GGA-PBEsol run on Mg4Bi2N (space group I4/mmm), (100) surface, 4.3 Å film finished: surface energy per unit area = 0.6 J m⁻²
SevenNet-0 (machine-learned potential) run on Ir8Ni (space group I4/mmm) finished: atomic volume = 14 A^3/atom